Calculated properties

Calculations on SrHgO2 (space group R-3m) (+1.5% biaxial strain in the (0001) plane, other dimensions held) with r²SCAN yield an average nearest-neighbour interatomic distance of 2.130 angstrom, a shortest center-to-vertex distance in the Sr coordination polyhedron of 2.554 angstrom and a maximum first-shell Sr–neighbour separation r$_{max}$ of 2.554 angstrom.
Calculations on α-quartz GeO$_2$ with PBEsol (remark: doubtful) yield an average nearest-neighbour interatomic distance of 1.752 angstrom.
Calculations on ordered Ge$_{0.25}$Si$_{0.75}$ (space group Fmm2) (+2% uniaxial strain along [100], other dimensions held) with r²SCAN yield an average nearest-neighbour interatomic distance of 2.383 angstrom, a shortest center-to-vertex distance in the Ge coordination polyhedron of 2.406 angstrom and a maximum first-shell Ge–neighbour separation r$_{max}$ of 2.439 angstrom.
With PBEsol, we obtain for ordered Mg$_{0.5}$Zn$_{0.5}$O (space group P4/mmm) (+4.5% shear strain between [001] and [100]) an average nearest-neighbour interatomic distance of 2.119 angstrom, a shortest center-to-vertex distance in the Mg coordination polyhedron of 2.119 angstrom and a maximum first-shell Mg–neighbour separation r$_{max}$ of 2.123 angstrom.
Calculations on rock-salt TaC (space group Fm-3m) (+1.6% biaxial strain in the (001) plane, other dimensions held) with PBEsol yield an average nearest-neighbour interatomic distance of 2.220 angstrom, a shortest center-to-vertex distance in the C coordination polyhedron of 2.220 angstrom and a maximum first-shell C–neighbour separation r$_{max}$ of 2.255 angstrom.
Calculations on InAl2NAs2 (space group I-4m2) (+2% biaxial strain in the (001) plane, other dimensions held) with r²SCAN yield an average nearest-neighbour interatomic distance of 2.290 angstrom, a shortest center-to-vertex distance in the In coordination polyhedron of 2.587 angstrom and a maximum first-shell In–neighbour separation r$_{max}$ of 2.587 angstrom.
With PBEsol, we obtain for Na2PtH4 (space group I4/mmm) (+2% biaxial strain in the (001) plane, other dimensions held) an average nearest-neighbour interatomic distance of 1.897 angstrom, a shortest center-to-vertex distance in the Na coordination polyhedron of 2.513 angstrom and a maximum first-shell Na–neighbour separation r$_{max}$ of 2.513 angstrom.
Calculations on VSe (space group P6$_3$/mmc) (on the lattice of VP) with PBEsol yield an average nearest-neighbour interatomic distance of 2.369 angstrom and a mean bond length between the Se site and its 6 nearest neighbours of 2.369 angstrom.
Calculations on MgGeN$_2$ (space group R3m) (+2.4% biaxial strain in the (0001) plane, other dimensions held) with PBEsol yield an average nearest-neighbour interatomic distance of 1.899 angstrom, a shortest center-to-vertex distance in the Ge coordination polyhedron of 1.770 angstrom and a maximum first-shell Ge–neighbour separation r$_{max}$ of 2.032 angstrom.
Calculations on CaCu$_5$ (space group P6/mmm) (on the lattice of CaPd5) with PBEsol yield an average nearest-neighbour interatomic distance of 2.709 angstrom and a mean first-shell distance at the Cu site of 2.654 angstrom.
With PBEsol, we obtain for AuGaPAs (space group P3m1) (on the lattice of InGaPAs) an average nearest-neighbour interatomic distance of 2.463 angstrom and a mean bond length between the Au site and its 4 nearest neighbours of 2.502 angstrom.
Calculations on ZnO (space group F-43m) (+4.5% biaxial strain in the (111) plane, other dimensions held) with PBEsol yield an average nearest-neighbour interatomic distance of 2.015 angstrom, a shortest center-to-vertex distance in the O coordination polyhedron of 2.015 angstrom and a maximum first-shell O–neighbour separation r$_{max}$ of 2.040 angstrom.
Calculations on Li$_3$Sb (space group Fm-3m) (+1.6% uniaxial strain along [110], other dimensions held) with PBEsol yield an average nearest-neighbour interatomic distance of 2.808 angstrom, a shortest center-to-vertex distance in the Sb coordination polyhedron of 2.807 angstrom and a maximum first-shell Sb–neighbour separation r$_{max}$ of 2.841 angstrom.
With PBEsol, we obtain for NaO4Re (space group I41/a) (on the lattice of NaO4I) an average nearest-neighbour interatomic distance of 1.874 angstrom.
With PBEsol, we obtain for zinc-blende CdTe (space group F-43m) (+3% biaxial strain in the (001) plane, other dimensions held) an average nearest-neighbour interatomic distance of 2.868 angstrom, a shortest center-to-vertex distance in the Te coordination polyhedron of 2.868 angstrom and a maximum first-shell Te–neighbour separation r$_{max}$ of 2.868 angstrom.
With PBEsol, we obtain for rocksalt LaS (space group Fm-3m) (+3% biaxial strain in the (001) plane, other dimensions held) an average nearest-neighbour interatomic distance of 2.903 angstrom, a shortest center-to-vertex distance in the S coordination polyhedron of 2.903 angstrom and a maximum first-shell S–neighbour separation r$_{max}$ of 2.990 angstrom.